Crystal & Space group & System & Functional & Remark & Result \\
\hline
rhombohedral Pt3B2 & R-3c & - & DFT (r2SCAN) & - & E_ad of H using r²SCAN -0.48 eV; E_ad of S using r²SCAN -1.311 eV; E_ads(H) − E_ads(S) (r2SCAN) 0.84 eV \\
Li2NiSn3O8 & P4332 & neutral O vacancy, O-rich & DFT (r2SCAN) & - & energy of formation 4.28 eV \\
Sc4Bi3 & I-43d & (411) surface & DFT (r2SCAN) & - & surface energy 0.87 J m-2 \\
Sr3As4 & Fdd2 & (010) surface & band alignment (HSE06, as a correction to r2SCAN+rVV10) & about 0.4 eV less on a face of like energy & CBM energy above the H⁺/H₂ level at pH 7 (HSE06) 1.43 eV \\
CdAu2SiSe2S2 & C2 & - & r2SCAN+rVV10 & - & V/N 23.0 Å^3/atom \\
orthorhombic LuMgGaS4 & Imma & - & DFT (r2SCAN) & - & calculated bandgap 1.34 eV \\
tetragonal Sr2BeN2 & I4/mmm & Na substituting for Sr & a hydrogen-like model (on r2SCAN's band mass) & a hydrogen-like estimate & energy of the defect's acceptor level (E_VBM = 0) 0.06 eV; min(E_T − E_V, E_C − E_T) for the deepest defect level 0.06 eV \\
rhombohedral ordered Ge0.125Si0.875V2O7 & R-3 & - & hybrid DFT (HSE06) & - & calculated band gap with SOC 3.81 eV \\